Simulation summary

| Crystal | Symmetry | Functional | Heat of formation [eV atom⁻¹] |
|---|---|---|---|
| monoclinic hafnium molybdate | C2/c | r2SCAN | -2.55 |